When HfTa2AlC4 (space group Pmmm) is calculated with DFT (PBEsol), the D(E) averaged from about 0.2 eV below to about 0.2 eV above E$_{F}$ is 0.211 states/eV per atom, the G$_{VRH}$ is 195.9 GPa, the Young's modulus E in the Hill approximation is 478.4 GPa, the Hill-averaged Poisson ratio is 0.221, the polycrystalline P-wave velocity is 6.840 km s⁻¹ and the polycrystalline shear wave velocity is 4.094 km s⁻¹.
When Hg6S2Se3Te (space group P3m1) is calculated with DFT (PBEsol), the G$_{VRH}$ is 13.82 GPa, the Young's modulus E in the Hill approximation is 38.02 GPa, the C$_{11}$ is 69.98 GPa, the C$_{12}$ is 44.59 GPa, the C$_{13}$ is 36.63 GPa and the C$_{33}$ is 83.49 GPa.
When orthorhombic HfNb$_{3}$CN$_{3}$ (space group Amm2, no. 38) is calculated with DFT (r2SCAN), the E$_{form}$ is -1.2 eV per atom.
We ran DFT (PBEsol) on NiAs-type MgSe (space group P6$_{3}$/mmc, no. 194) (remark: without LO-TO splitting) and found that its ω$_{max}$(Γ) is 370 cm-1.
We ran DFT (r2SCAN) on tetragonal lithium lanthanum aluminum oxide (Li$_{2}$LaAlO$_{4}$) (space group I$\bar{4}$2m, no. 121) (under biaxial strain of +2.4% in the (110) plane) and found that its strain component in the direction normal to (110) is -2.078 %.
We ran hybrid DFT (HSE06) on Al2PSb (space group P3m1) (+1% biaxial strain in the (0001) plane) and found that its average volume per atom is 25 Å3/atom.
When cubic intermetallic PdMgSn (space group F$\bar{4}$3m, no. 216) is calculated with HSE03 (remark: without LO-TO splitting), the ω$_{max}$(Γ) is 224 cm-1.
When ScPdCu (space group Cmcm) is calculated with PET-OMat-S (machine-learned potential), the bulk modulus is 111 GPa.
When tetragonal LaLuCu$_{2}$O$_{2}$Se$_{2}$ (space group P4mm, no. 99) is calculated with MACE-MPA-0+D3(BJ) (machine-learned potential), the E$_{form}$ is -2.1 eV per atom.
We ran SevenNet-0 (machine-learned potential) on rhombohedral copper mercury oxide (Cu$_{2}$HgO$_{3}$) (space group R$\bar{3}$m, no. 166) and found that its G$_{VRH}$ is 14.17 GPa, its Young's modulus E in the Hill approximation is 41.17 GPa, its C$_{11}$ is 152.1 GPa, its C$_{12}$ is 126.2 GPa, its C$_{13}$ is 120.8 GPa and its C$_{33}$ is 312.7 GPa.
When tetragonal hafnium platinum copper silicide (HfPtCuSi$_{2}$) (space group I$\bar{4}$m2, no. 119) is calculated with MACE-MPA-0 (machine-learned potential) (remark: without LO-TO splitting), the ω$_{max}$(Γ) is 514 cm-1.
When PbNbNO2 (space group I4cm) is calculated with DFT (r2SCAN) (remark: doubtful), the conduction-band effective mass is 0.70 m₀.
When ScCu3 (space group P63/mmc) is calculated with MACE-MPA-0 (machine-learned potential), the E$_{form}$ is -0.2 eV per atom.
When orthorhombic beryllium cadmium selenide (BeCdSe$_{2}$) (space group Pmn2$_{1}$, no. 31) is calculated with DFT (LDA), the conduction-band effective mass is 0.14 m₀.
We ran PET-MAD-S 1.6 (machine-learned potential) on orthorhombic Si$_{6}$C$_{3}$Sn$_{2}$Ge (space group Fmm2, no. 42) and found that its bulk modulus is 103 GPa.
We ran BEEF-vdW on tetragonal yttrium titanium niobium germanide (YTiNb$_{2}$Ge$_{2}$) (space group P4mm, no. 99) and found that its average volume per atom is 19 Å3/atom.